First-principles data

1. NbHf₄CrN₆ (space group #164), uniaxial [0001] strain of +1.2%: HSEsol magnetic moment 0.17 μB per atom
2. Ni₃FeB₂ (space group #42), (100) plane strained biaxially by +1.5%: PBE magnetic moment 0.38 μB per atom
3. NaMnF₃ (sodium manganese trifluoride) (space group #221): PBE (remark: not the ground state) magnetic moment 1.00 μB per atom
4. SnAlCr₄C₂ (space group #187): LDA magnetic moment 0.14 μB per atom